CoCu2Al3(11-20) surface (No. 156) (8.2 Å film) was studied in r²SCAN+rVV10, where its theoretical VBM–CBM gap equals 0.00 eV.